| crystal | system | functional | remark | result |
|---|---|---|---|---|
| glassy InGaZnO₄ | O atom (bonded to 1 In, 1 Ga and 1 Zn; 3.48 Å from the defect) at interstitial H (charge -1; as H on metal; nearest metals In at 1.9 Å, Ga at 2.0 Å, Zn at 2.6 Å, Ga at 3.1 Å and Zn at 3.4 Å) | HSE06 on r²SCAN geometries | such values missed their lab check; a learned potential made the glass; usually not the lowest form at this charge; the sign means little, as η is near 1 | NQCC C_Q for ¹⁷O 3.40 MHz |
| (101)-oriented α-cristobalite SiO₂ with a single-silanol surface concentration of 4.9 × 10¹⁴ cm⁻² | C atom (in C3H11HfO3Si; bonded to 3 H and Si; one of 3 alike) of the adsorbed product of the step Hf-O-H* + SiMe3(NMe2) → Hf-O-SiMe3* + HNMe2 (earlier: HfCl4 binds at O-H and loses Cl as HCl, then H2O replaces the grafted group's Cl with OH, releasing HCl (three times)), surface concentration Γ = 0.61 nm⁻² | r²SCAN ΔSCF on r²SCAN+rVV10 geometries | not checked against measurements; the product may have lower forms | ΔBE(C 1s) vs. C bonded to 3 H and 1 Si in Me3SiNMe2(g) -0.03 eV; C 1s BE shift (initial-state only, vs. C bound to 3 H and Si in TMSDMA gas) 0.42 eV; final-state contribution to the C 1s core-level shift relative to C bonded to 3 H and Si in gas-phase SiMe3(NMe2) -0.45 eV |
| thermal ALD of Mo on Mo(110) from MoBr4, then NH3 | doses: 10 Pa for 2 s then 100 Pa for 10 s, with 5 s purges | a mean-field microkinetic model on optB88-vdW//rev-vdW-DF2 (worse than guessing on published processes) | this model missed its lab check; no growth of Mo, with solid MoN favoured; that may be false, as this functional puts deposition too far uphill; not yet steady | net GPC (Mo, 100 °C) 0.00 atoms/nm² |
| the gas-phase dissociative electron attachment e⁻ + InFCl2 → InFCl + Cl⁻ | - | B2GP-PLYP-D3(BJ)//ωB97X-D3(BJ) | not checked against measurements | 0 K thermochemical threshold energy 0.06 eV |
| clean Ru(0001) surface | reaction RuO4 → RuO3* + O* at a full inhibitor layer of N,N-dimethylaniline (bound by PhNMe2 → C8H10N* + ½ H2; 1.9 per nm²), A = 1.57 nm² per cell | r²SCAN+rVV10 | not checked against measurements; other bonds change too; the inhibitors move aside, over an unknown barrier | reaction energy to the adsorbed products, relative to the separated reactants -4.08 eV |
| m-HfO₂ | bismuth dopant on a hafnium site, charge +1, atom: Hf with 7 O at 2.04 to 2.28 Å, 3.5 Å from the defect | r²SCAN ΔSCF | such values missed their lab check, which had only other elements; the frozen core may make Hf's shifts 10 to 20% too large | Hf 4f core-level shift relative to the perfect crystal 0.23 eV; initial-state contribution to the Hf 4f core-level shift relative to the perfect crystal 0.25 eV; final-state relaxation contribution to the Hf 4f BE shift from the perfect-lattice value -0.02 eV |
| a-TiO₂ with an OH site density of 4.1 sites/nm² | reaction O-[C3H9Si]* + Hf(NMe2)4 → O-Hf(NMe2)3* + [C3H9Si]NMe2 (Hf(NMe2)4 = tetrakis(dimethylamido)hafnium) at a full inhibitor layer of (dimethylamino)trimethylsilane (bound by SiMe3(NMe2) + H* → SiC3H9* + C2H7N; 3.4 per nm²), less one molecule per cell,, A = 1.46 nm² per cell | r²SCAN+rVV10 | not checked against measurements; one patch of a glass that a learned potential made | reaction energy to the adsorbed products, relative to the separated reactants -0.53 eV; reaction energy from the separated reactants to the separated products -0.47 eV |
| a-Si₃N₄ slab terminated by NH₂ (4.3 nm⁻²) and NH (4.3 nm⁻²) | reaction [C5H7O2]* + MoO2Br2 → Br* + [C5H7O2]MoO2Br at a full inhibitor layer of acetylacetone (enol) (bound by Hacac + NH2* → C5H7O2* + NH3; 3.4 per nm²), surface cell area 1.16 nm², p = 10 Pa | transition-state theory on r²SCAN+rVV10 | not checked against measurements; a higher saddle may lie on the way; its edge-sharing tetrahedra may be unusually reactive; one patch of a glass that a learned potential made; the slab has a lower form; with estimated vibrations | log10 of the prefactor of the reaction from the adsorbed state in s⁻¹ at 400 °C 13.2; log10 of the rate constant from the adsorbed state in s⁻¹ at 400 °C -13.3 |
| bare W(110) | reaction C2H3O2* → CH3* + CO2 at a full inhibitor layer of acetic acid (bound by AcOH → C2H3O2* + ½ H2; 7.4 per nm²), 1.48 nm² cell | RPBE//r²SCAN+rVV10 | r2SCAN+rVV10 missed its lab check on layers' densities and losses | energy change of reaction, with the products still adsorbed 3.38 eV; reaction energy ΔE, products fully separated 1.40 eV; ΔE_des (gaseous product) -1.97 eV |
| a free-standing (110) film of 6 cation layers cut from tetragonal (P42/nmc) Hf0.5Zr0.5O2 | indexed on a 3.6 × 3.6 × 5.2 Å cell, Hf and Zr in alternate planes, with 1 × (3 O replaced by 2 N) on each face per 26 Å² cell | one-shot HSE06 on r²SCAN+rVV10 orbitals and geometries | not checked against measurements | bulk energy difference ΔE, parent phase minus monoclinic (P21/c) phase 125.9 meV per cation |
| Si(110) with adsorbed H covering the rest of the surface | band of the Si-H stretch of SiH bonded to Ge and two Si (one mode per cell) at the reacting site before the step SiH2Cl* → SiH* + HCl(g) (at two bonded surface atoms (Ge-SiH2Cl and Ge-H)), in-plane cell area of 1.3 nm² | DFT (PBEsol) | not checked against measurements | out-of-plane IR intensity per cell 4.2 km/mol |